Calculated properties

According to r²SCAN, PtCuAgIn [F4̄3m, cubic] has an Im ε_inter at ħω = 0.5 eV of 58, an Im ε_inter at ħω = 0.75 eV of 27, an Im ε_inter at ħω = 1 eV of 9.2, an Im ε_inter at ħω = 1.25 eV of 5.1, an Im ε_inter at ħω = 1.5 eV of 2.9 and an Im ε_inter at ħω = 2 eV of 5.1.